DFT results

At the HSE06 level, cubic Pt$_3$Au (Pm$\bar{3}$m) (remark: doubtful) shows a density of states within about 0.4 eV of the Fermi energy of 0.625 states/eV per atom.
At the PBEsol level, YPd2SiP (I4mm) shows a density of states within about 0.4 eV of the Fermi energy of 0.376 states/eV per atom.
At the GAM level, NdCo2Cd (Pmma) shows a magnetic moment per atom of 1.6 μ_B/atom.
At the r²SCAN level, NaCl-type InP shows a K$_0$ of 85 GPa. As measured, InP (Fm-3m) has a bulk modulus of 130 GPa (6-coordinate, high-pressure phase).